PBEsol predicts that trigonal MgCu<sub>3</sub>In<sub>2</sub> [P-3m1, trigonal] (remark: without LO-TO splitting) has a top optical phonon of 250 cm-1. SevenNet-0 (machine-learned potential) gives Ba2SrIn2O6 [C2/m] (remark: without LO-TO splitting) a top optical phonon of 604 cm-1.